Computed values

eta2-AlCu [C2/m], (100) surface, 15.9 Å film; r²SCAN; average DOS within approximately ±0.2 eV of the Fermi level 0.207 states/eV per atom
TaNb3N4 [Pmm2], neutral C interstitial, 32-atom cell, from the pure elements; LDA; E_form 5.39 eV
Cd3Pd, (111) thin film, around 7 angstroms thick, outermost cadmium swapped out for silver; PBEsol; mean nearest-neighbor separation 2.800 Å; vertical distance between the top and bottom atoms 4.597 Å; first-neighbor distance from a substitutional site to the film's host atoms 2.850 Å
zinc-blende SnC [F-43m], (110) surface, 8.9 Å film, hydrogen-capped; PBE+D3; IP 4.52 eV
MnThSe3 [Cmcm, No. 63]; optB88-vdW (remark: not the ground state; doubtful: it includes the strain energy of another functional's geometry); heat of formation -1.23 eV/atom
In2SeS [Pmn21]; PBEsol; cell volume per atom 24.4 Å³/atom
Sn3ZrSe8 [P-3m1, No. 164], phosphorus substitutional on selenium (next to 3 Sn), 1 out of 24; PBE+D3(BJ); cell parameter a 7.666 Å; c-axis length 5.871 Å; mean dopant-site bond length (CN = 3) 2.596 Å; relative change in volume per atom -1.353 %
InN (indium nitride), carbon substitutional on nitrogen, 1 out of 18; PBE (remark: doubtful); total magnetic moment per cell 0.355 μB; maximum local spin moment 0.063 μB
Ge3Si3N8 [P-6, No. 174]; PBEsol; cell parameter a 7.864 Å; c-axis length 3.006 Å
WMo3 [P2/m]; PBEsol; cell volume per atom 15.5 Å³/atom
ReTiSi, (10-10) thin film, ≈8-Å-thick layer with the outermost Re substituted by W, indices in the ordered crystal's lattice basis; PBEsol; work function 4.61 eV
Ru3W (0001) surface [P63/mmc, No. 194], 4.3 Å thin film; LDA; work function 4.90 eV
CdPbS2 (100) surface [Pmn21, No. 31], 7.7 Å thin film; PBEsol; IP 5.27 eV
orthorhombic MgGeN2 [Pna21], (100) surface, 13.9 Å film; LAK; IP 5.06 eV
Ta2Si (ditantalum silicide) [I4/mcm, No. 140], nickel substitutional on silicon, 1 out of 8; LDA; ΔE_sub 0.34 eV
ZrN [P63/mmc]; revPBE; average DOS within approximately ±0.2 eV of the Fermi level 0.336 states/eV per atom; Fermi velocity averaged over the Fermi surface 5.766 10⁵ m/s
ZrGeO4 (zirconium germanate) [I-4m2, No. 119], (100) surface, 7.7 Å thin film; r²SCAN+rVV10 (remark: doubtful: it includes the strain energy of another functional's geometry); surface formation energy 1.09 J/m^2
Ru6MoW [P-6m2, No. 187], silver substitutional on ruthenium (site 1 of 2), with 5.56% silver; PBEsol; average DOS within approximately ±0.4 eV of the Fermi level 0.884 states/eV per atom
LuLaO2S [P3m1, No. 156], +1.5% biaxial strain in the (0001) plane, indexed on the ordered cell; HSEsol; calculated maximum bandgap in the neighbourhood of the Fermi energy 3.666 eV; calculated energy gap between occupied and unoccupied states 3.666 eV
Sr4Li4Al3Sn [P3m1]; LAK; average DOS within approximately ±0.4 eV of the Fermi level 0.515 states/eV per atom
Ti2NbHfO8 [P1, No. 1], neutral titanium vacancy defect (site 2 of 2), supercell size: 36 atoms; r²SCAN (remark: doubtful); average DOS within approximately ±0.4 eV of the Fermi level 0.181 states/eV per atom
titanite (calcium titanium silicate) [C2/c, No. 15]; PBEsol; cell parameter a 6.565 Å; lattice constant b 8.682 Å; c-axis length 7.041 Å
B2NP (11-20) surface [R3m, No. 160], 7.3 Å thin film; PBE; calculated E_gap 0.22 eV
CaCo2As2 [I4/mmm], (100) surface, 6.0 Å film; PBE; mean nearest-neighbor separation 2.412 Å; film thickness measured between the outermost atomic centers 4.433 Å; minimum distance between any two atoms 2.203 Å